Simulation summary

RbTlHg2Sb2 (P-3m1) by vdW-DF2 → B_0 18 GPa
CrAg3Te4 (P-43m) by MACE-MPA-0 (machine-learned potential) → B_0 14 GPa
Al1 Au1 (P2_1/m) by DFT (PBEsol) → B_0 122 GPa
Nb6 Ta5 W1 (Immm) by DFT (r2SCAN) → B_0 196 GPa
Ca1 Co1 Ge1 (P4/nmm), pressure: 6 GPa by DFT (r2SCAN) → B_0 102 GPa
Al1 Mn1 Nb1 Ni1 (F-43m) by MACE-MPA-0 (machine-learned potential) → B_0 148 GPa
ordered Cs0.5Rb0.5ZnSb0.5P0.5 (P-3m1) by PET-OMat-S (machine-learned potential) → B_0 27 GPa
Al2 Mg1 Pt5 (I4/mmm) by PET-OMat-S (machine-learned potential) → B_0 175 GPa
ordered Y3Sc0.5In0.5N4 (C2/m) by SevenNet-0 (machine-learned potential) → B_0 157 GPa
Co1 Ir1 Zr2 (R-3m), constrained to the Ti2IrCo lattice by DFT (PBEsol) → B_0 362 GPa
Pb3Sn2HgTe6 (C2/m) by hybrid DFT (HSE06) → B_0 43 GPa
Ni1 S4 Y5 (I4/m) by DFT (PBEsol) → B_0 94 GPa
La2 Mg2 O1 Sb2 (I4/mmm) by DFT (r2SCAN) → B_0 72 GPa
Ga3 La4 O12 Sc1 (P-1), constrained to the La4AlGa3O12 lattice by DFT (r2SCAN) → B_0 221 GPa
Ru4Ni5 (I4/mmm) by SevenNet-l3i5 (machine-learned potential) → B_0 204 GPa
Ag2 Ta1 (Immm) by DFT (PBEsol) → B_0 168 GPa
Au1 Ba4 Pd1 Sr6 (Pmmm) by MACE-MPA-0 (machine-learned potential) → B_0 14 GPa
zinc telluride (R-3m) by PET-OMAD-S+D3(BJ) (machine-learned potential) → B_0 35 GPa [experimental value: ZnTe (zincblende, F-43m): bulk modulus 51 GPa]
Ag1 Lu1 Se1 Te1 (P2/m) by PET-MAD-S 1.6 (machine-learned potential) → B_0 51 GPa
Cd3Al2P4 (C2/c) by PET-OMat-S (machine-learned potential) → B_0 46 GPa
ordered ScAs0.5Sb0.5 (R-3m) by DFT (PBEsol) → B_0 82 GPa
Co6 Rh1 (C2/m) by MACE-MPA-0 (machine-learned potential) → B_0 205 GPa
ordered Na0.5Li0.5NbTe2 (P-3m1) by PET-OMat-S (machine-learned potential) → B_0 51 GPa
Be1 Cd3 Se1 Te3 (Amm2) by MACE-MPA-0+D3(BJ) (machine-learned potential) → B_0 50 GPa